First-principles data

[HSE] monoclinic ZrO2 (space group P21/c), F on O's site next to interstitial H, charge +1, spin 1/2, on the O site with 3 Zr at a mean 2.09 Å, about C1 symmetry (remark: this charge is never the stable one): net spin on all the F atoms = 0.01 electrons, net spin on all the H atoms = 0.01 electrons, net spin on all the O atoms = 0.31 electrons, net spin on all the Zr atoms = 0.67 electrons